{"formula": "distorted-rutile niobium(IV) oxide", "sg": "No. 88", "case": "at 3 GPa", "xc": "HSE06", "dilatation ΔV/V [%]": -1.145}
{"formula": "CO2", "sg": "R-3c", "case": "at 2 GPa", "xc": "HSE06+D3", "dilatation ΔV/V [%]": -15.26}